{"formula": "Hg1 Se1 Sn1 Te1", "sg": "P3m1", "xc": "PBEsol", "volume [Å³ per atom]": 32.7}